| Crystal | Symmetry | Case | Method | Remark | Result | observed |
|---|---|---|---|---|---|---|
| tetragonal hafnium zirconium oxide Hf3ZrO8 | P-4m2 | -2.25% biaxial strain in the (100) plane | r2SCAN meta-GGA | - | cell volume per atom 10.8 Å³ per atom | - |
| rhombohedral lanthanum gold oxide LaAuO2 | R-3m | - | DFT-LDA | - | computed bandgap 2.32 eV | - |
| rhombohedral magnesium scandium selenide MgSc2Se4 | R-3m | - | r²SCAN+rVV10 | - | cell volume per atom 27.4 Å³ per atom | - |
| cubic magnesium beryllium selenide MgBe3Se4 | P-43m | - | PET-OMAD-S (machine-learned potential) | - | cell volume per atom 19.1 Å³ per atom | - |
| tetragonal platinum aluminum silicide Pt5AlSi | P4/mmm | - | DFT (PBEsol) | - | ΔE_f -0.72 eV per atom | - |
| orthorhombic lanthanum bismuth gallium oxide LaBiGa2O6 | Imm2 | on the lattice of LaBiAl2O6 | r2SCAN meta-GGA | - | average nearest-neighbour interatomic distance 2.007 Å; average distance from the Ga site to its 6 nearest neighbors 1.935 Å | - |
| trigonal Ir-Co-Al compound Ir2CoAl3 | P-3m1 | - | DFT (PBEsol) | - | ρ(300 K) 4.6 uOhm cm | - |
| orthorhombic copper tin telluride Cu2SnTe3 | Imm2 | +0.8% biaxial strain in the (001) plane | DFT (PBEsol) | - | frequency of the lowest Γ-point optical mode (negative values denote imaginary frequencies) 45.57 cm⁻¹ | - |
| orthorhombic barium magnesium oxide BaMg2O3 | Immm | - | DFT (PBEsol) | - | cell volume per atom 13.1 Å³ per atom | - |
| tetragonal CaRhGeSi2 | I4mm | - | DFT (PBEsol) | - | cell volume per atom 17.5 Å³ per atom | - |
| trigonal cesium lead indium chloride CsPbInCl6 | P312 | - | DFT (PBEsol) | - | cell volume per atom 36.2 Å³ per atom | - |
| VFe2ScN | P4/mmm | - | PET-OMat-S (machine-learned potential) | - | B_0 109 GPa | - |
| rhombohedral Hg5SSeTe3 | R3m | +2% uniaxial strain along [0001] | DFT (PBEsol) | - | cell volume per atom 31.7 Å³ per atom | - |
| BaSr2Si6 | R-3 | - | PET-OMAD-S (machine-learned potential) | - | cell volume per atom 23.3 Å³ per atom | - |
| orthorhombic Ru-Al-Ni compound Ru2AlNi | Pmm2 | - | DFT (PBEsol) | - | ρ(300 K) 17.9 uOhm cm | - |
| NaPN2 | I-42d | on the lattice of CuPN2 | GAM | without LO-TO splitting | highest phonon wavenumber at q = 0 (without LO–TO splitting) 1186 cm⁻¹ | - |
| tetragonal Ta-Pd compound Ta2Pd | P4/nmm | - | r2SCAN meta-GGA | - | ΔE_f -0.27 eV per atom | - |
| scrutinyite-type SnO2 | - | +5.4% shear strain between [010] and [100] | r²SCAN+D3(BJ)-ATM | - | ε_s 11.9 | unstrained SnO2 (P42/mnm): static permittivity 9 (ceramic) |
| PtAg3 | Pm-3m | - | r2SCAN meta-GGA | doubtful | near-Fermi-level density of states (DOS, window half-width ≈ 0.2 eV) 0.254 states/eV per atom | - |
| monoclinic Ba2Sr2AsSbCl2 | P2/m | - | DFT (PBEsol) | - | electron band mass 0.40 mₑ | - |
| ScGaTe3 | Cmc21 | - | HSE06+D3(BJ) | - | cell volume per atom 29.2 Å³ per atom | - |
| rhombohedral Cd3Zn2S4Se | R3m | - | DFT (PBEsol) | doubtful | mean high-frequency relative permittivity 6.734; long-wavelength refractive index n_∞ averaged over polarisation directions 2.595 | - |
| orthorhombic barium zinc oxide BaZn2O3 | Immm | - | r2SCAN meta-GGA | - | unit-cell edge length a 3.531 Å; b lattice parameter 4.310 Å; cell length c 10.47 Å; density 6.588 g/cm^3; average nearest-neighbour interatomic distance 2.131 Å; Ba–neighbour distance averaged over the 8 closest atoms 2.822 Å | - |
| orthorhombic InGaB2Sb4 | Amm2 | - | HISS | - | computed minimum direct energy gap 0.396 eV | - |